DFT results

At the HSE06 ΔSCF on r2SCAN+rVV10 geometries level, a surface O atom (bonded to 2 Zn, and to Ti of the adsorbate; 0.3 Å below the adsorbate-free surface's top heavy atom) beside intact adsorbed TiCl4 on OH-terminated amorphous InGaZnO4 (6.9 OH nm⁻²) (surface concentration Γ = 0.86 nm⁻²) (remark: its lab check passed, but had no case like this; one small patch, and a learned potential made the glass; the surface is metastable, as it has a lower form; a bond of the surface opens) shows an O 1s core-electron binding energy (CEBE) from the adsorbate-free substrate's vacuum level on a scale anchored to one measured line of 535.83 eV and an E_B(O 1s) − E_B(substrate O 1s) of 1.29 eV. At the rev-vdW-DF2 level, the reaction Ti(CH3NCH2)(N(CH3)2)Cl2* → Ti(N(CH3)2)Cl2* + CH3NCH2* on N/Ti-terminated TiN(100) (remark: this method puts whole depositions too far uphill) shows an energy change of the surface reaction, each species adsorbed on its own of 1.05 eV. According to transition-state theory on r2SCAN+rVV10, the reaction [C4H9S]* + Ru(PhEt)(Et-chd) → [C4H9S]Ru(PhEt)* + Et-chd (Ru(PhEt)(Et-chd) = (1-ethyl-1,4-cyclohexadiene)(ethylbenzene)ruthenium) at a full inhibitor layer of butanethiol (bound by BuSH → C4H9S* + ½ H2; 5.7 per nm²) on clean Ru(0001) (lateral cell area 1.57 nm², under 10 Pa of gas) (remark: not checked against measurements; from a constrained structure, not a true saddle; its electronic state is in doubt; the final products' energy is unknown; with estimated vibrations) has a log₁₀ of the net reaction rate per surface site (s⁻¹) at 150 °C, side reactions ignored of -76.9, a log₁₀ of the net reaction rate per surface site (s⁻¹) at 250 °C, side reactions ignored of -62.3 and a log₁₀ of the net reaction rate per surface site (s⁻¹) at 350 °C, side reactions ignored of -52.3. At the r2SCAN+rVV10 level, a neutral Be atom on In's site in adsorbate-free InP(001) in the 2×4 mixed-dimer structure (periodic surface cell, 2.77 nm²) (remark: includes a rearrangement of the surface) shows a mean length of the Be atom's bonds to the host (in the second atomic layer (a fourfold site next to one cation)) of 2.16 Å. At the HISS level, a regular Si-O bond near the interface of nitrided SiO2 on Si(001) (0.9 Å into the amorphous SiO2 from interface 1, total charge 0, reaction: among the atoms of Si-O + H2, a step that breaks H-H and forms Si-H and O-H) (remark: one path at one site in one model; a more direct path may be much lower; not checked against measurements) shows a forward energy barrier of 2.97 eV and an E_a,rev of 0.59 eV. At the r2SCAN level, C at the Σ13 (510)[001] symmetric tilt grain boundary in fcc Cu (one solute atom per 0.98 nm²) (remark: only its sign was checked against measurements) shows a ΔW_sep per solute atom (Rice-Wang), solute at the most stable site of either fracture surface, negative for embrittlement of -0.12 eV and a Δ(2γ_int), solute at its most stable site on either fracture surface of -0.02 J/m2. At the r2SCAN+rVV10//rev-vdW-DF2 level, the reaction Co(Me-amd)* → Co* + Me-amd* on Co/Si-terminated CoSi(100) (Me-amd: N,N'-dimethylacetamidinate) (remark: the same calculation in rev-vdW-DF2 missed its lab check; the energy of spin polarization is rev-vdW-DF2's; the slab's lower magnetic state isn't used) shows an intrinsic activation energy of the surface step, from the adsorbed reactant of 0.73 eV. At the rev-vdW-DF2//r2SCAN+rVV10 level, the reaction O-AlCl2* + H2O + H2O → O-AlCl(OH)* + HCl + H2O (co-reactant's ligand exchange; following O-H* + AlCl3 → O-AlCl2* + HCl; the grafted Al is bonded to one O and one OH of the surface) on low-cristobalite SiO2(101) with 4.9 single silanol groups per square nanometre (periodic surface cell, 1.63 nm²) (remark: r2SCAN+rVV10 missed its lab check on barriers; a lower path may exist; the saddle covers only part of the step) shows an activation energy from the adsorbed state of 1.35 eV, an E_TS relative to separated reactants of -0.19 eV, a reverse activation barrier measured from the adsorbed final state of 0.50 eV and an overall reaction barrier, maximum energy rise from any state to a subsequent state, including product desorption of 1.64 eV. At the PBEsol (partly with r2SCAN force constants) + T-matrix and Boltzmann transport level, a nickel interstitial (Ni_i) in diamond cubic Si in No. 227 (neutral, defect concentration 1 × 10²⁰ cm⁻³) (remark: the same calculation in r2SCAN missed its lab check; rough, as an atom is too loosely held to be harmonic) shows a loss of lattice thermal conductivity (LTC) at 300 K of 52 % and a Δ(1/κ) at 300 K of 8.2 m K/kW. According to r2SCAN-D4//ωB97X-D3(BJ), the gas-phase dissociative electron attachment e⁻ + Ta(NtBu)(NMe2)3 → Ta(NtBu)(NMe2)2⁻ + NMe2 (remark: not checked against measurements) has a 0 K thermochemical limit for the reaction of 3.32 eV. According to rev-vdW-DF2, the reaction MoCp(CO)2(NO)* + O* → Mo(cyclo[CCHCHCHCH])(CO)2(NO)* + OH* on Mo(110) (remark: this method puts whole depositions too far uphill; a ligand is bound by another atom than usual) has an energy change of the surface reaction, each species adsorbed on its own of 0.88 eV. At the r2SCAN-D4//ωB97X-D3(BJ) level, the gas-phase dissociation Rh(EtCp)2 → Rh(EtCp) + EtCp (remark: not checked against measurements) shows a bond dissociation energy D_0 of 3.87 eV.